Computed values

When 1T-VSe2 (P-3m1) (under uniaxial strain of +2% in the [0001] direction, other dimensions fixed) is calculated with AM05+SOC, the net magnetic moment is 0.2 μB per atom.

We ran r²SCAN on Be2Sn2P3Bi (C2) and found that its volume is 22 Å³ per atom.

When SrCsAs (P4/nmm) is calculated with HSEsol, the calculated band gap is 1.5 eV.

We ran TM on Cu3Ti (P4/mmm) (remark: doubtful) and found that its volume is 13 Å³ per atom.